First-principles data

Within LAK ΔSCF on r2SCAN geometries, a Ti atom (bonded to 5 N at 1.99 to 2.16 Å; 2.2 Å from the defect's centre; in the electrode's outer plane) at C on O's site (in the electrode's outer plane) in a stack of amorphous Ta2O5 between TiN(001) electrodes with 5.2 more O per nm² (remark: atoms' shifts narrowly missed their lab check; one small model of the interface; includes a wider rearrangement of the stack; atoms move off their sites) is found to have a core-level Ti 2p binding-energy shift (relative to the same atom without the defect) of -0.55 eV.

Within PBEsol ΔSCF on r2SCAN geometries, a Ti atom (bonded to 1 O at 1.83 Å, 4 N at 1.95 to 2.23 Å and 1 F at 2.36 Å; bonded to the added F; in the electrode's outer plane) at F on N's site (in the electrode's outer plane) in a stack of monoclinic ZrO2(010) between TiN(001) electrodes with 5.5 more O per nm² (remark: atoms' shifts narrowly missed their lab check; one small model of the interface) is found to have a core-level Ti 2p binding-energy shift (relative to the same atom without the defect) of -0.23 eV, an initial-state part of the Ti 2p shift (relative to the same atom without the defect) of -0.21 eV and a final-state (screening) part of the Ti 2p shift (relative to the same atom without the defect) of -0.02 eV.